Ru at the Σ11 (332)[1-10] symmetric tilt grain boundary in fcc Cu, most stable site, one solute atom per 1.20 nm²
functional: r2SCAN
shortest Ru-Cu distance from the solute: 2.53 Å
Bader charge of the Ru solute: -0.20 e
Hirshfeld magnetic moment of the Ru solute: 0.00 μB
Voronoi volume of the Ru solute: 13.2 Å³

Ru-segregated Cu(111)/wz-AlN(000-1) coincidence interface, N-terminated, ground-state solute site, one solute per 0.72 nm² of interface, lattice-matched at 13:9 surface cells with a 13.9° twist, AlN strained by -2.2% and -2.2%
functional: r2SCAN
remark: an idealized interface, with no sites tried inside the AlN
shortest Ru-Cu distance from the solute: 2.52 Å
Bader charge of the Ru solute: -0.27 e
Hirshfeld magnetic moment of the Ru solute: 0.00 μB
Voronoi volume of the Ru solute: 11.6 Å³